Crystal; Case; Method; Remark; Result
H interstitial in amorphous In-W-O (In:W = 5:1); -; HISS; "a learned potential made the glass; leaves out levels buried in the valence band"; site-to-site standard deviation of the filled Kohn-Sham H level, q = -1 0.24 eV
diamond (C); Sc_C, total magnetic moment 1 μB for q = 0 and 0 μB for q = -1; HISS; this method missed its lab check; "(−/0) thermodynamic transition level above the valence band edge 2.31 eV; (−/0) thermodynamic transition level below the conduction band edge 3.71 eV"
cleavage of the B–O bond in the borosilicate glass model cluster B(OH)₂–OSi(OH)₃ by aqueous F⁻; without additional explicit water molecules, etchant 1 mol L⁻¹, associative route; DLPNO-CCSD(T)/CBS//B3LYP-D4 plus ωB97M-V/SMD solvation; "this method missed its lab check; the change with temperature is unreliable; with so few waters the barrier may be far off"; per-bond log10 TST rate (rate in s⁻¹) for 1 M etchant at T = 80 °C 0.6
the aqueous cleavage of the Cd-S bond of Cd(OH)(H2O)2-SH (a cluster model of CdS) by water; 3 further explicit waters, in pure water, hydrolysis; LC-ωPBE-D3(BJ)/SMD//B3LYP-D4; "this method missed its lab check; includes the metal's uptake of water; the metal may hold too few waters"; "ΔG of the reactant complex vs. separated reactants (25 °C) -1.8 kJ mol⁻¹; free energy barrier to Cd–S bond breaking measured from the isolated reactants at 25 °C 60.9 kJ mol⁻¹; Gibbs free energy of the product complex relative to the separated reactants at 25 °C 58.4 kJ mol⁻¹"
Ge atom inserted into amorphous Ta₅₀C₂₅N₂₅; starting positions at the largest voids, after relaxation, mean over sites; r2SCAN; a learned potential made the glass; "Q_B(Ge), relaxed site -0.57 e; volume of the Bader basin of Ge at its resting site 17.0 Å^3; on-site magnetic moment of germanium in its relaxed configuration 0 Bohr magnetons; minimum interatomic distance to Ge at its resting site 2.27 Å"
zinc-blende Ge₀.₅Si₀.₅; Cd_Si, ordered model, q = -2, n_def = 1×10²⁰ cm⁻³, without phonon-carrier scattering; HSE06 (partly with r2SCAN force constants) + T-matrix and Boltzmann transport; "the same calculation in r2SCAN missed its lab check on dopants that give free carriers; the real, disordered material conducts heat much less well"; "average mass-only phonon-defect scattering rate at 0.5 THz 0.013 ns⁻¹; average mass-only phonon-defect scattering rate at 1 THz 0.25 ns⁻¹; average mass-only phonon-defect scattering rate at 1.5 THz 1.9 ns⁻¹; average mass-only phonon-defect scattering rate at 2 THz 14 ns⁻¹; average mass-only phonon-defect scattering rate at 3 THz 50 ns⁻¹; average mass-only phonon-defect scattering rate at 4 THz 23 ns⁻¹"
H-covered Ge(111) with one adatom bound to each topmost Ge; etch step (*Ge)GeH2F → *GeF + GeH2(g) (GeH2 leaving), 1.25 nm² surface cell; r2SCAN+rVV10; "this method missed its lab check on barriers; the products lie above the transition state; the saddle covers only part of the step"; "activation energy 1.62 eV; overall activation energy (maximum energy rise from any state to any later state, desorption included) 2.40 eV"
gadolinium-doped Hf₀.₇₅Zr₀.₂₅O₂, monoclinic P21/c polymorph, 12.5% cation-site substitution, 3.12% of O sites vacant as compensation; cell and ions relaxed to zero stress, single Hf₂₁Zr₇Gd₄O₆₂ SQS cell; HSE06; -; "average clamped static dielectric constant 17.6; smallest principal component of the clamped static dielectric tensor 15.4; middle eigenvalue of the static dielectric tensor at fixed strain 18.0; largest principal static relative permittivity ε^S 19.6"
SnO2 (P42/mnm) with As on 2.08% of the Sn sites (5.7×10²⁰ cm⁻³); periodic array of neutral dopants, at the undoped r2SCAN lattice, no spin-orbit coupling; LAK on r2SCAN geometries; the same calculation in HSE06 missed its lab check; "Burstein–Moss shift of the undoped host at the same electron concentration in the rigid-band approximation 0.990 eV; m*_opt (undoped host, rigid bands, same electron concentration) 0.350 mₑ; unscreened plasma energy of the undoped host in the rigid-band approximation at the same electron concentration 1.50 eV"
fully strained Al₀.₂₅Ga₀.₇₅N epilayer on GaN(0001); "N atom (bonded to 1 Al at 1.90 Å and 3 Ga at 1.95 to 2.00 Å; 3.1 Å from the defect's centre; 6.1 Å into the Al0.25Ga0.75N from the interface at the Ga face (0001) of GaN) at an N vacancy (charge 0; spin moment 1 μB; 6.1 Å into the Al0.25Ga0.75N from the interface at the Ga face (0001) of GaN) in a stack"; PBEsol ΔSCF on HSE06 geometries; "atoms' shifts narrowly missed their lab check; one small model of the interface; the alloy is an ordered stand-in; includes this model's interface dipole"; "N 1s core-level shift in the initial-state approximation, relative to the average for atoms inside the GaN in the absence of the defect -0.09 eV; screening part of ΔBE(N 1s) vs. avg. BE inside defect-free GaN -0.03 eV"
InGaZnO₄ (R3m) containing 1.4×10²¹ cm⁻³ of La_In defects (11.1% of In sites); non-SOC calculation, crystal with distinct Ga and Zn layers, ordered array of charge-neutral dopants, undoped lattice constants from r2SCAN; LAK on r2SCAN geometries; not checked against measurements; impurity potential seen by electrons 1.51 eV from E_C at a crystal momentum transfer of 0.73 Å⁻¹ (rms matrix element × V_cell) 18 eV Å³
amorphous In-Ga mixed oxide with a molar In-to-Ga ratio of 2:1; "H atom (of a hydroxyl; nearest O at 0.971 and 2.48 Å; its O has Ga at 2.04 Å (which has 6 O), In at 2.32 Å (5 O), In at 2.39 Å (6 O)) at interstitial H (charge +1; as a hydroxyl; nearest metals Ga at 2.4 Å, In at 2.6 Å, Ga at 2.9 Å, In at 2.9 Å and In at 3.1 Å)"; HSE06 on r2SCAN geometries; "such values missed their lab check, which had only other elements; a learned potential made the glass"; "C_Q(²H) 0.288 MHz; quadrupolar asymmetry 0.04"